Compound	Symmetry	Theory	Result
C$_3$F$_4$	Pbcn, orthorhombic	r2SCAN+rVV10	incompressibility 16 GPa
Pd4AsS7	P1	r2SCAN	magnetic moment per atom 0.00 μB/atom